Simulation summary

- α-quartz SiO2(0001) surface with 9.7 geminal OH groups per nm², etch step (*O)2SiCl2 + Cl2(g) → (*O)SiCl3 + *OCl (Cl2 breaking the Si-O back bond), simulation cell of 1.44 nm²: transition-state theory on HSE06-D3(BJ)//r2SCAN+rVV10 with a CCSD(T) cluster correction (remark: r2SCAN+rVV10 missed its lab check on barriers; a lower path may exist) log10 of the rate of crossing the barrier in s⁻¹ (from the gas at 1 Torr, per free site, 25 °C) -50.0, log10 of the rate of crossing the barrier in s⁻¹ (from the gas at 1 Torr, per free site, 250 °C) -27.8, log10 of the rate of crossing the barrier in s⁻¹ (from the gas at 1 Torr, per free site, 600 °C) -15.8, log10 of the rate constant of crossing the barrier in s⁻¹ (from the adsorbed state, 25 °C) -43.8, log10 of the rate constant of crossing the barrier in s⁻¹ (from the adsorbed state, 250 °C) -20.2
- Si(110):H (1 H per top Si), etch step (*Si)(*SiH)2SiF + HF(g) → (*Si)(*SiH)SiF2 + *SiH2 (HF breaking the Si-Si chain bond), simulation cell of 1.25 nm²: transition-state theory on RPBE//r2SCAN+rVV10 (remark: r2SCAN+rVV10 missed its lab check on barriers) log10 of the rate of crossing the barrier in s⁻¹ (from the gas at 1 Torr, per free site, 25 °C) -26.8, log10 of the rate of crossing the barrier in s⁻¹ (from the gas at 1 Torr, per free site, 250 °C) -14.0, log10 of the rate of crossing the barrier in s⁻¹ (from the gas at 1 Torr, per free site, 600 °C) -7.1
- Si0.5Ge0.5(100), with OH on each dimer's Si and H on its Ge, on alternate sides of the row, etch step (*Ge)(*GeH)(*Si)Si(OH) + H2O(g) → (*GeH)(*Si)Si(OH)2 + *GeH (H2O breaking the Si-Ge back bond), at the Si that starts bonded to O at 1.66, Si at 2.36, Ge at 2.39 and Ge at 2.47 Å, whose 2.39 Å bond breaks, 1.22 nm² cell: transition-state theory on RPBE//r2SCAN+rVV10 (remark: r2SCAN+rVV10 missed its lab check on barriers; one random arrangement of the alloy) log10 of the rate of crossing the barrier in s⁻¹ (from the gas at 1 Torr, per free site, 25 °C) -22.6, log10 of the rate of crossing the barrier in s⁻¹ (from the gas at 1 Torr, per free site, 250 °C) -12.4, log10 of the rate of crossing the barrier in s⁻¹ (from the gas at 1 Torr, per free site, 600 °C) -6.9, log10 of the rate constant of crossing the barrier in s⁻¹ (from the adsorbed state, 25 °C) -15.1, log10 of the rate constant of crossing the barrier in s⁻¹ (from the adsorbed state, 250 °C) -3.5